Computed values

* zinc tin nitride (R3m), (112̄0) slab, 3.4-Å-thick slab: DFT (PBE) electron affinity 4.52 eV
* ordered In₀.₂₅Ga₀.₅Al₀.₂₅Sb (Pmm2), neutral Al_In, biaxially strained by -2.25% in the (100) plane (tetragonal {100}), cell of 32 atoms: DFT (PBEsol) mean radial displacement of the defect's first coordination shell (positive outward) -0.111 angstrom, largest host-atom relaxation distance 0.116 angstrom